ordered Mg0.5Zn0.5O in P3m1; WC (remark: doubtful: it includes the strain energy of another functional's geometry); ΔE relative to Fmm2: -15.49 meV/atom